First-principles data

HSE06@PBE predicts that MgZnTe2 in P-4m2 has a computed bandgap of 2.41 eV.
PBE+D3(BJ) predicts that InVSe4 in P3m1 (spins ferromagnetic) has a computed bandgap of 0.00 eV.
HSE06@PBE predicts that orthorhombic Zn3CdS2Te2 in No. 35 ((010) biaxial strain, ε = +1%) has a computed bandgap of 1.52 eV.
Measurements on unstrained GaSb (sphalerite, F-43m) find a band gap of 0.7 eV. DFT (PBEsol) predicts that zinc-blende GaSb in F-43m (-1% biaxial strain in the (001) plane) (remark: doubtful: the gap is so narrow that the bands may be crossed or inverted) has a computed bandgap of 0.10 eV.
r2SCANh predicts that orthorhombic Ge7Si in No. 31 has a computed bandgap of 0.71 eV.
PW91 gives rhombohedral GeSb2S4 in No. 160 (remark: doubtful: the gap is so narrow that the bands may be crossed or inverted) a computed bandgap of 0.13 eV.
GFN1-xTB (tight binding) gives trigonal Ge5Si3 in No. 156 ([1-100] axis strained uniaxially by +1.6%) (remark: doubtful: the gap is so narrow that the bands may be crossed or inverted) a computed bandgap of 0.11 eV.
LDA (VWN) gives orthorhombic ZnCa3O4 in No. 44 a computed bandgap of 2.15 eV.